With Boltzmann equation in the hybrid HSE06, with Si's mass set to 72.6, we obtain for orthorhombic GeSiO₄ (Cmmm, #65) (temperature: 300, mass of: Si, mass: 72.6) an orientationally averaged κph at room temperature from the BTE with HSE06 force constants and an artificial mass for one element of 50.90 W m⁻¹ K⁻¹, a phonon thermal conductivity κph in the best heat-conducting direction at room temperature from HSE06 Boltzmann transport, with the mass of one atomic species altered of 66.86 W m⁻¹ K⁻¹, a smallest eigenvalue of κ_lat (HSE06, phonon BTE, T = 300 K, one element's mass altered) of 39.05 W m⁻¹ K⁻¹, a κL,max/κL,min at room temperature (HSE06 phonon BTE, mass of one element altered) of 1.71, a mean lattice thermal conductivity κl at room temperature from HSE06 Boltzmann transport, with all elements monoisotopic and one assigned a different mass of 52.82 W m⁻¹ K⁻¹ and a HSE06-BTE average phonon linewidth normalized by frequency at room temperature with mass substitution on one element of 0.77 %.
With r²SCAN, we obtain for rhombohedral Tb₁₂P₃Se₁₀ (R-3m, #166) a volume per atom of 25 Å^3/atom.
Calculations on orthorhombic HgNa₂GeS₄ (Pmn2₁, #31) with r²SCAN yield a magnetic moment of 0.0 μ_B/atom.
With r²SCAN, we obtain for rhombohedral Mg₁₆La₂Li (R3m, #160) a modulus of rigidity of 26 GPa and a modulus of elasticity in tension of 64 GPa.
With r²SCAN, we obtain for rhombohedral Cd₄MgCeBa₃LiAs₇ (R3m, #160) a calculated Eg^dir of 0.15 eV.
With isotropic Eliashberg theory in PBEsol, we obtain for orthorhombic Al₉Co₃Y₂ (Cmcm, #63) an isotropic Eliashberg Tc of 0.0 K.
Calculations on hexagonal AlBeAsTe (P6₃mc, #186) with r²SCAN yield a calculated Eg^dir of 2.31 eV.
With r²SCAN, we obtain for cubic AlCa₃N (Pm-3m, #221) a volume per atom of 23 Å^3/atom.